Simulation summary

Task: estimate the rev-vdW-DF2 result for an ordered monolayer of the alcohol C12H26O (R-OH → RO* + H*, R = dodecyl, H* on a surface anion) on pristine (110) surface of rutile SnO2 (packing density 3.11 molecules/nm², 2 per supercell) (remark: this kind of calculation missed its lab check; sensitive to the slab's thickness).
Answer: monolayer height, measured from the uncoated surface's highest atom to the molecules' highest atom with H omitted 8.9 Å